DFT results

When the reaction [C6H5N]H* + Y(MeCp)3 → [C6H5N]Y(MeCp)2* + MeCpH (Y(MeCp)3 = tris(methylcyclopentadienyl)yttrium) at a full inhibitor layer of aniline (bound by aniline + OH* → C6H6N* + H2O; 4.2 per nm²), less one molecule per cell, on amorphous HfO2 with 6.7 OH/nm² (surface cell area 1.19 nm², p = 10 Pa) is calculated with transition-state theory on ωB97M-V//r2SCAN+rVV10 (remark: not checked against measurements; an unconfirmed saddle; one patch of a glass that a learned potential made; the separated products may be too high; with estimated vibrations), the log10 of the net rate per site in s⁻¹, ignoring competing reactions (150 °C) is -18.1, the log10 of the net rate per site in s⁻¹, ignoring competing reactions (250 °C) is -15.2 and the log10 of the net rate per site in s⁻¹, ignoring competing reactions (350 °C) is -13.3.
When the reaction Si2Cl6 → Si2Cl5* + Cl* at a full inhibitor layer of aniline (bound by aniline → C6H6N* + ½ H2; 5.4 per nm²), less one molecule per cell, on pristine Cu(111) (surface cell area 1.48 nm², p = 10 Pa) is calculated with transition-state theory on r2SCAN+rVV10 (remark: not checked against measurements; an unconfirmed saddle; the inhibitors move aside, over an unknown barrier; the product can fall back, so it assumes a further step that takes 1 s; with estimated vibrations), the log10 of the net rate per site in s⁻¹, ignoring competing reactions (250 °C) is -24.5, the log10 of the net rate per site in s⁻¹, ignoring competing reactions (400 °C) is -21.8 and the log10 of the net rate per site in s⁻¹, ignoring competing reactions (550 °C) is -20.1.
When the reaction C2H5S* + H2 → EtSH + H* at a full inhibitor layer of ethanethiol (bound by EtSH → C2H5S* + ½ H2; 5.0 per nm²) on bare TiN(100) (1.78 nm² cell, gas at 10 Pa) is calculated with transition-state theory on rev-vdW-DF2//r2SCAN+rVV10 (remark: r2SCAN+rVV10 missed its lab check on layers' densities and losses; from a constrained structure, not a true saddle; the loss may only thin the layer; with estimated vibrations), the log10 of the net rate per site in s⁻¹, ignoring competing reactions (150 °C) is -11.5, the log10 of the net rate per site in s⁻¹, ignoring competing reactions (250 °C) is -8.0, the log10 of the net rate per site in s⁻¹, ignoring competing reactions (350 °C) is -5.6 and the log10 of the net rate per site in s⁻¹, ignoring competing reactions (450 °C) is -3.9.
When the reaction [C6H5N]H* + Hf(OtBu)4 → [C6H5N]Hf(OtBu)3* + tBuOH (Hf(OtBu)4 = tetrakis(tert-butoxo)hafnium) at a full inhibitor layer of aniline (bound by aniline → C6H6N* + ½ H2; 1.9 per nm²) on pristine Ru(0001) (surface cell area 1.57 nm², p = 10 Pa) is calculated with transition-state theory on rev-vdW-DF2//r2SCAN+rVV10 (remark: not checked against measurements; with estimated vibrations), the log10 of the net rate per site in s⁻¹, ignoring competing reactions (150 °C) is -0.4, the log10 of the net rate per site in s⁻¹, ignoring competing reactions (250 °C) is -1.4 and the log10 of the net rate per site in s⁻¹, ignoring competing reactions (350 °C) is -2.0.
When the reaction Ru(tmm)(CO)3 → Ru(tmm)(CO)2* + CO (Ru(tmm)(CO)3 = tricarbonyl(trimethylenemethane)ruthenium) at a full inhibitor layer of (dimethylamino)dimethyl(3,3,3-trifluoropropyl)silane (bound by SiMe2(C2H4CF3)(NMe2) + H* → SiC5H10F3* + C2H7N; 2.1 per nm²), less one molecule per cell, on amorphous SiO2 with 4.1 OH/nm² (surface cell area 1.45 nm², p = 10 Pa) is calculated with transition-state theory on HSE06-D3(BJ)//r2SCAN+rVV10 (remark: not checked against measurements; one patch of a glass that a learned potential made; the slab has a lower form; with estimated vibrations), the log10 of the net rate per site in s⁻¹, ignoring competing reactions (150 °C) is -15.8, the log10 of the net rate per site in s⁻¹, ignoring competing reactions (250 °C) is -13.1 and the log10 of the net rate per site in s⁻¹, ignoring competing reactions (350 °C) is -11.3.
When the reaction Hf(MeCp)2Me2 → C14H19Hf* + H* (by C-H scission; Hf(MeCp)2Me2 = dimethylbis(methylcyclopentadienyl)hafnium) at a full inhibitor layer of acetylacetone (enol) (bound by Hacac → C5H7O2* + ½ H2; 2.7 per nm²), less one molecule per cell, on pristine W(110) (surface cell area 1.48 nm², p = 10 Pa) is calculated with transition-state theory on r2SCAN+rVV10 (remark: not checked against measurements; assumes that the H is carried off; with estimated vibrations), the log10 of the net rate per site in s⁻¹, ignoring competing reactions (150 °C) is 1.7, the log10 of the net rate per site in s⁻¹, ignoring competing reactions (250 °C) is 3.7 and the log10 of the net rate per site in s⁻¹, ignoring competing reactions (350 °C) is 3.8.